DFT results

Fe₆Mn in C2/m by N12 (remark: not the ground state) -> calculated band gap 0.0 eV
Li₂CsAsO₄ in I-42m by HSE06 -> calculated band gap 5.3 eV
SnSi₃S₈ in C2 by PBE0 -> calculated band gap 4.3 eV
C₅N₄ in R3c, under an applied pressure of 1 GPa by r2SCAN+D3(BJ) -> calculated band gap 5.9 eV
GeC₂O₄ in C2/c by HSE06 -> calculated band gap 4.0 eV
Pt₄SnS₃Se₇ in P3m1, -2.25% equibiaxial strain in (0001), other strain components zero by HSE06+D3 -> calculated band gap 0.7 eV
infinite-layer NiSrO₂ by HSE06 (remark: doubtful) -> calculated band gap 1.6 eV
CuInCsSe₂ in Cmme by LDA+SOC -> calculated band gap 0.0 eV
MnCaTeSO₈ in P3m1 by PBEsol -> calculated band gap 0.6 eV
GaAlPd₂Mg₆ in Pmm2, +0.5% [010] uniaxial strain by HSE06 -> calculated band gap 0.0 eV
GaInSSe in R3m, biaxially strained by -0.8% in the (0001) plane by LDA -> calculated band gap 0.6 eV
MoNbSi₂C₄ in P3m1, ordering with P3m1 symmetry, 20% of pairs unlike by HSE06 -> calculated band gap 0.0 eV
CsGeTaS₅ in P-1 by PBE0 -> calculated band gap 2.6 eV [expt.: CsGeTaS5 (triclinic): band gap 1.99 eV]
Cu₃Ag₇ in C2/m, under an applied pressure of 4 GPa by r2SCAN+D3(BJ)-ATM -> calculated band gap 0.0 eV
InScS₂ in P6₃/mmc, biaxially strained by +1% in the (10-10) plane by LDA -> calculated band gap 0.4 eV
Lu₂Mg₂O₅ in P6₃/mmc by HSE06 -> calculated band gap 4.3 eV